Crystal	Symmetry	System	Method	Remark	Result	lab value
tetragonal YGe2TaO8	I-4	-	PET-MAD-S 1.6 (machine-learned potential)	-	lowest zone-center optical phonon frequency (negative if imaginary) 145.5 1/cm; lattice thermal conductivity at 300 K, averaged over x, y and z 7.632 W/m·K; lattice contribution to the thermal conductivity normal to the c axis at 300 K 9.471 W/m·K; c-axis lattice thermal conductivity at 300 K 3.955 W/m·K; average lattice thermal conductivity of the isotopically pure crystal at 300 K 7.673 W/m·K	-
InTiAl2Sb4	I-4	-	PET-OMat-S (machine-learned potential)	-	E_f -0.02 eV/atom	-
tetragonal CuAg2AsS4	I-42m	-	WC	-	theoretical minimum direct energy gap 0.165 eV	-
monoclinic Zn4SSeTe2	Cm	uniaxial strain ε = -3% along [010]	HSE06	without LO-TO splitting	highest phonon wavenumber at q = 0 (without LO–TO splitting) 295 1/cm	-
monoclinic CdSiGeO5	C2/c	-	HSE06	-	atomic volume 10.6 Å^3/atom	-
WOCl4	I4	-	HSE06+BSE	-	binding energy of the first direct exciton 1.113 eV; first bright exciton energy EX 2.034 eV	-
monoclinic PdNb2	C2/m	-	PBEsol	-	D(E) averaged from about 0.4 eV below to about 0.4 eV above EF 0.754 states/eV per atom	-
trigonal TiO2	P3_221	-	HSE06+BSE	-	binding energy of the first direct exciton 1.207 eV; first bright exciton energy EX 3.938 eV; refractive index at 589 nm including excitonic effects 2.046	TiO2 (anatase, I41/amd): refractive index = 2.55 (in air); TiO2 (rutile, P42/mnm): exciton binding energy = 4 meV